Simulation summary

PET-OMAD-S (machine-learned potential) predicts that Sc<sub>3</sub>Zn<sub>4</sub>Al<sub>2</sub> (C2/m) has a formation energy of -0.44 eV per atom.

HSE06 predicts that HgIn4P4S (R3m) has a formation energy of -0.33 eV per atom.

HSE06 predicts that Y4As2PSb (Cmmm) (remark: doubtful: it includes the strain energy of another functional's geometry) has a formation energy of -1.70 eV per atom.

PBEsol predicts that RbScTe<sub>2</sub> (R-3m) has a formation energy of -1.24 eV per atom.